Calculated properties

With HSE06, we obtain for VCuN [P4/nmm] (at p = 12 GPa) a volume of 9.7 Å³/atom.
Calculations on HgSbO₂I [P2₁/m] with vdW-DF2 yield a volume of 26.5 Å³/atom.
With optB88-vdW, we obtain for CH₃Cl [Cmc2₁] (at p = 6 GPa) (remark: without LO-TO splitting) a top optical phonon of 3106 cm-1.
With BLYP, we obtain for BaLuO₆I [P312] a volume of 18.0 Å³/atom.